First-principles data

When the (11-20) surface of KNaHg2Br6 (No. 148) (d_slab = 3.6 Å) is calculated with HSE06, the electron affinity (EA) is 3.12 eV. When the (10-10) surface of MnAl6Si2 (No. 189) (d_slab = 5.9 Å) is calculated with PBEsol+SOC, the WF is 4.19 eV. When a neutral Ga-on-Te antisite (site 4 of 4) in InGa4Te7 (Pmn21) (24-atom cell, from the pure elements) is calculated with GGA-PBEsol, the ΔE_f is 0.73 eV. When the (010) surface of MgY3Ir2RhZn2 (Amm2) (12.3 Å film) is calculated with GGA-PBEsol, the γ_surf is 1.58 J/m2. We ran HSE06 on the (11-20) surface of LaPtPdIn (No. 187) (d_slab = 9.2 Å) and found that its calculated energy band gap is 0.00 eV. We ran TPSS on SnSi8C (No. 8) and found that its average DOS within approximately ±0.4 eV of the Fermi level is 0.128 states/eV per atom. We ran GGA-PBEsol on a film with its surfaces parallel to the (001) planes of Ir6NiGa5 (≈13-Å-thick layer, film plane {110} in the underlying cubic frame, outermost Ga exchanged for Al) and found that its WF is 5.19 eV. We ran GGA-PBEsol on Ir_Co in UCoGa5 (No. 123) (site fraction 1/4) and found that its average DOS within approximately ±0.4 eV of the Fermi level is 0.897 states/eV per atom.